{"compound": "thermal atomic layer deposition of Rh on Rh(111) using RhH(PF3)4, O3 and H2, pulsed in that order", "system": "doses: 10 Pa for 2 s then 100 Pa for 10 s then 100 Pa for 10 s, with 5 s purges", "method": "a mean-field microkinetic model on rev-vdW-DF2 (worse than guessing on published processes)", "remark": "this model missed its lab check; no growth of Rh; that may be false, as this functional puts deposition too far uphill; the precursor alone deposits more if its residues can form a compound; not yet steady", "net number of Rh atoms deposited per unit area per cycle at 200 °C [atoms/nm²]": 0.090}